First-principles data

1. the reaction Ru(dmbd)(CO)3* → Ru(CH3C(CH)C(CH2)CH3)(CO)3* + H* on Ru(10-11), dmbd: 2,3-dimethylbutadiene: rev-vdW-DF2 (remark: it probably has a faster way to split) TS C···H distance (bond cleavage) 1.55 Å, imaginary frequency of the transition state (magnitude, rigid slab) 935 cm⁻¹, Bader charge on the adsorbate in the transition state (net) -1.23 e, zero-point vibrational energy correction to the forward reaction barrier -0.15 eV